Simulation summary

[TASK] zinc-blende GaP (F-43m), neutral H interstitial, 32-atom cell: net spin magnetization integrated over the cell = 1 μB, maximum local spin moment = 0.169 μB
[RPBE+D3] InGaNSb (P3m1), (11-20) surface, 7.7 Å film: electron affinity (EA) = 4.20 eV